DFT results

Task: estimate the GGA-PBEsol result for diffusion of O along the (20-21)[1-210] symmetric tilt GB in hcp Ru (remark: the same calculation in r2SCAN missed its lab check).
Answer: relative energy of substitutional O, referenced to the most stable O state there 0.27 eV and interstitial O energy relative to the most stable O site there 0.00 eV